Computed values

1. U$_{2}$NaRb$_{3}$S$_{6}$ in C2/m, monoclinic: r2SCAN+rVV10 computed band gap E$_{g}$ of the nonmetallic spin channel 3.32 eV
2. HfPuCl$_{6}$ in C2/m, monoclinic: r2SCAN+rVV10 computed band gap E$_{g}$ of the nonmetallic spin channel 4.63 eV
3. RbBaC$_{2}$O$_{6}$ in C2/c, monoclinic: DFT-r2SCAN computed band gap E$_{g}$ of the nonmetallic spin channel 5.83 eV
4. TiCr$_{2}$CsO$_{8}$ in C2/m, monoclinic: r2SCAN+U computed band gap E$_{g}$ of the nonmetallic spin channel 2.69 eV
5. Mn$_{2}$Tb$_{2}$BaO$_{7}$ in C2/m, monoclinic: r2SCAN+U (remark: 4f levels left out) computed band gap E$_{g}$ of the nonmetallic spin channel 3.83 eV
6. Pa$_{2}$PbF$_{11}$ in Ibam, orthorhombic: DFT-r2SCAN computed band gap E$_{g}$ of the nonmetallic spin channel 4.55 eV
7. Cu$_{2}$AgGeF$_{8}$ in P$\bar{1}$, triclinic: r2SCAN+U computed band gap E$_{g}$ of the nonmetallic spin channel 2.16 eV
8. CuRhS$_{2}$O$_{8}$ in C2/m, monoclinic: DFT-r2SCAN computed band gap E$_{g}$ of the nonmetallic spin channel 1.43 eV
9. PaCoTlS$_{3}$ in Cmcm, orthorhombic: DFT-r2SCAN computed band gap E$_{g}$ of the nonmetallic spin channel 1.81 eV
10. MnAlCr2Se6 in R3: DFT-r2SCAN computed band gap E$_{g}$ of the nonmetallic spin channel 1.36 eV
11. RhMgTeO$_{6}$ in P$\bar{3}$1c, trigonal: DFT-r2SCAN computed band gap E$_{g}$ of the nonmetallic spin channel 2.77 eV
12. IrZnCu$_{2}$O$_{6}$ in R3, rhombohedral: DFT-r2SCAN computed band gap E$_{g}$ of the nonmetallic spin channel 0.36 eV
13. TaRuAgO$_{6}$ in P312, trigonal: DFT-r2SCAN computed band gap E$_{g}$ of the nonmetallic spin channel 0.44 eV
14. MgInB$_{2}$O$_{6}$ in R$\bar{3}$, rhombohedral: DFT-r2SCAN computed band gap E$_{g}$ of the nonmetallic spin channel 5.22 eV
15. Ba7Mn8V2O10F23 in Cmmm: r2SCAN+U computed band gap E$_{g}$ of the nonmetallic spin channel 2.55 eV
16. Ir$_{2}$EuSr$_{7}$O$_{12}$ in R32, rhombohedral: DFT-r2SCAN computed band gap E$_{g}$ of the nonmetallic spin channel 0.44 eV
17. Pu$_{2}$TlS$_{6}$ in Immm, orthorhombic: DFT-r2SCAN computed band gap E$_{g}$ of the nonmetallic spin channel 1.97 eV
18. U$_{2}$ScLi$_{3}$S$_{6}$ in C2/m, monoclinic: DFT-r2SCAN computed band gap E$_{g}$ of the nonmetallic spin channel 2.76 eV
19. YCu3Ni4O12 in Im-3: r2SCAN+U computed band gap E$_{g}$ of the nonmetallic spin channel 1.37 eV
20. PuNp$_{6}$N$_{12}$ in R$\bar{3}$, rhombohedral: DFT-r2SCAN computed band gap E$_{g}$ of the nonmetallic spin channel 2.14 eV
21. U$_{3}$BiRb$_{3}$Se$_{8}$ in R$\bar{3}$m, rhombohedral: r2SCAN+rVV10 computed band gap E$_{g}$ of the nonmetallic spin channel 2.72 eV
22. BaPa2F11 in Ibam: DFT-r2SCAN computed band gap E$_{g}$ of the nonmetallic spin channel 5.94 eV
23. Li4CeCu3F12 in Im-3: r2SCAN+U computed band gap E$_{g}$ of the nonmetallic spin channel 2.09 eV
24. Ba4PuRu3O12 in R-3m: DFT-r2SCAN computed band gap E$_{g}$ of the nonmetallic spin channel 0.91 eV
25. Pa3PuO8 in Pm-3m: r2SCAN+U computed band gap E$_{g}$ of the nonmetallic spin channel 4.12 eV
26. In$_{3}$MnNa$_{4}$Se$_{8}$ in R$\bar{3}$m, rhombohedral: DFT-r2SCAN computed band gap E$_{g}$ of the nonmetallic spin channel 1.38 eV
27. VCr$_{2}$MnO$_{8}$ in Cmmm, orthorhombic: r2SCAN+U computed band gap E$_{g}$ of the nonmetallic spin channel 1.25 eV
28. PtF6 in Pnma: r2SCAN+rVV10 computed band gap E$_{g}$ of the nonmetallic spin channel 3.85 eV
29. Mn3FeSe6 in R3: DFT-r2SCAN computed band gap E$_{g}$ of the nonmetallic spin channel 1.22 eV
30. Li2FeOsO6 in R3: r2SCAN+U computed band gap E$_{g}$ of the nonmetallic spin channel 1.51 eV
31. Ca$_{6}$Sb$_{2}$PS in P2$_{1}$/c, monoclinic: r2SCAN+rVV10 computed band gap E$_{g}$ of the nonmetallic spin channel 1.66 eV
32. ReCsCl$_{6}$ in R$\bar{3}$, rhombohedral: r2SCAN+rVV10 computed band gap E$_{g}$ of the nonmetallic spin channel 2.31 eV